Relaxed structures from a DFT study of the gas-phase ligand exchange IrCl(CO)3 + SiH2Cl2 → IrH(CO)3 + SiHCl3

They can include metastable forms and fragments. Learned potentials proposed many of the starting structures.

An intermediate (3 C, 3 Cl, 2 H, 1 Ir, 3 O and 1 Si atoms, singlet), relaxed in ωB97X-D3(BJ):
13
pbc="F F F"
Ir -0.367 0.346 0.304
C -1.672 1.502 1.37
O -2.306 2.168 2.023
C -0.631 1.094 -1.414
O -0.757 1.564 -2.439
C -1.454 -1.336 0.071
O -1.987 -2.325 -0.044
Cl 0.378 -0.547 2.373
Cl 1.599 -1.024 -2.498
Si 1.56 -0.83 -0.434
H 1.615 -2.211 0.078
H 0.709 1.513 0.525
Cl 3.312 0.088 0.085
